Calculated properties

Ti2NbVSi4 (Pmmm) / LDA / volume: 13.9 Å³ per atom
ScBiS3 (R3c), -2% biaxial strain in the (0001) plane / PET-OMAD-S (machine-learned potential) / volume: 23.0 Å³ per atom
In2B2N3As (R3m) / r2SCAN / volume: 12.9 Å³ per atom
GeCu2O4 (C2/c), -0.5% biaxial strain in the (110) plane / MACE-MPA-0 (machine-learned potential) (remark: doubtful: it relaxed to a cell whose proportions differ from the given one's by over 8%) / volume: 12.1 Å³ per atom
BaTi2AlO6 (Cm), uniaxial strain ε = -1% along [001] / r2SCAN / volume: 11.1 Å³ per atom
CuMg3O4 (R-3m) / SevenNet-0 (machine-learned potential) / volume: 9.7 Å³ per atom
Sc2PtAl4Ge2 (I4/mmm) / PET-OMat-S (machine-learned potential) / volume: 18.3 Å³ per atom
Sb2InSn (Cmmm) / MACE-MPA-0 (machine-learned potential) / volume: 28.9 Å³ per atom
CdMn3Se2Te2 (R3m), pressurized to 2 GPa / HSE06 (remark: not the ground state) / volume: 29.0 Å³ per atom
WMoAuAl5 (Pmm2) / WC / volume: 15.1 Å³ per atom
SrCu2O2 (I4_1/amd), uniaxial strain ε = +0.75% along [110] / MACE-MPA-0+D3(BJ) (machine-learned potential) / volume: 14.5 Å³ per atom
PbSi3 (Pmmn) / PET-OMAD-S (machine-learned potential) / volume: 24.2 Å³ per atom
Ta5W2 (C2/m), (001) biaxial strain, ε = -1% / PBEsol / volume: 16.8 Å³ per atom
Hf2S2SeTe (Cm), pressurized to 4 GPa / rev-vdW-DF2 / volume: 22.7 Å³ per atom
Fe6C3N2 (R-3m), at 4 GPa / r2SCAN / volume: 8.9 Å³ per atom
D022 ZrAl3 / EAM (force field) / volume: 18.5 Å³ per atom